hybrid DFT (HSE06) run on an As vacancy with added 2 F near the interface of Al2O3 on Ga-terminated GaAs(001), 1.7 Å into the GaAs from interface 1, the upper cation-terminated (001) face of GaAs against Al2O3 (remark: one site in one model) finished: net spin moment (charge state 0) = 1 μB, largest Hirshfeld spin of one atom, on Ga (charge state 0) = 0.44 μB
r2SCAN with HSE06 band edges run on cubic AlGa₃P₄ (P-43m, cubic), Ti interstitial, chemically ordered alloy, growth conditions giving the lowest formation energy, Δμ(Ti) = -1.6 eV with respect to elemental Ti (remark: a lower state may be missing; an unsure finite-size correction; not checked against measurements) finished: formation energy with Fermi level at valence band top (charge +4) = 1.17 eV, formation energy with Fermi level at valence band top (charge +3) = 1.17 eV
DFT-LDA run on B1-phase Al₀.₆₇Sc₀.₃₃N with Mg occupying 4.17% and Ti occupying 4.17% of cation sites, cell and ions relaxed to zero stress, single Al₂₈Sc₁₆Ti₂Mg₂N₄₈ SQS cell (remark: the same calculation in r2SCAN+rVV10 missed its lab check) finished: energy relative to the wurtzite phase = -33.3 meV per formula unit
r2SCAN ΔSCF on r2SCAN+rVV10 geometries run on beta-Si₃N₄ (10-10) (clean surface), surface Si atom (bonded to 3 N, and to S of the adsorbate; 0.2 Å above the adsorbate-free surface's top heavy atom) beside intact adsorbed H2S, areal coverage of 0.76 per square nanometer (remark: its lab check passed, but had no case like this) finished: core-level Si 2p3/2 binding energy (from the vacuum level of the adsorbate-free surface, calibrated to one measured line) = 108.20 eV, core-level Si 2p3/2 binding-energy shift (relative to the substrate's own line) = 0.81 eV, initial-state part of the Si 2p3/2 shift (relative to the substrate's own line) = 0.77 eV, final-state (screening) part of the Si 2p3/2 shift (relative to the substrate's own line) = 0.04 eV
PBE0-D3(BJ)/SMD//B3LYP-D4 run on aqueous cleavage of the Ge-O bond of Ge(GeH3)3-OH (a cluster model of germanium) by HF2⁻, 1 M etchant, 3 more waters treated explicitly, associative channel (remark: this method missed its lab check; the change with temperature is unreliable) finished: log10 of the Eyring rate per bond in s⁻¹ (80 °C, 1 mol/L of etchant) = 4.1
LAK on r2SCAN geometries run on a-InZnO (In:Zn = 2:1), In atom (bonded to 5 O and 1 H; to 6 O without the defect; 1.90 Å from the defect) at an O vacancy with one H 3.8 Å away (charge -1; as H on metal; the missing O was bonded to 3 In and 1 Zn; the metals nearest to the vacant site are Zn at 1.8 Å, In at 1.8 Å, In at 2.2 Å, Zn at 2.9 Å and In at 3.2 Å) (remark: such values missed their lab check, which had only other elements; a learned potential made the glass; it may ionize in a larger cell; metals trap two of the electrons, and in HSE06 such forms are almost never as stable as charge +1) finished: quadrupole coupling C_Q of ¹¹⁵In = 123 MHz
r2SCAN on HSE06 geometries run on 3C-SiC, Zn at the Si position, 3C polytype, charge 0, spin 1, about C3v symmetry, nucleus: C with 4 Si at 1.89 to 1.90 Å, 2.96 Å from the atom with the most spin, mean of 6 alike (remark: in a test radical the isotropic part was over 25% off the all-electron value) finished: isotropic ¹³C hyperfine coupling a = 7.00 MHz, axial ¹³C hyperfine coupling b (A∥ = a + 2b) = 2.74 MHz
r2SCAN+rVV10 run on α-cristobalite SiO₂(101) slab bearing 4.9 single silanols (≡Si-OH) per square nanometer of surface, band of the Si-O stretch of O bonded to Mo and Si (mixed with the symmetric Mo-O stretch of O bonded to Mo; Mo-O stretch of O bonded to Mo and Si; one mode per cell) at the reacting site after the step O-SiMe3* + MoO2Cl2 → O-MoO2Cl* + SiMe3Cl (earlier: SiMe3(NMe2) binds at O-H and loses NMe2 as HNMe2), supercell cross-section 1.6 nm² (remark: the product may have lower forms) finished: mean length of the stretching bonds = 1.631 Å, Cartesian force constant between the bond's two atoms (along the bond) = 20.7 eV/Å², share of the named motion in the band = 39 %